AM05 predicts that GeP3 (R-3m) (under 2 GPa) has an average DOS within approximately ±0.2 eV of the Fermi level of 0.211 states/eV per atom.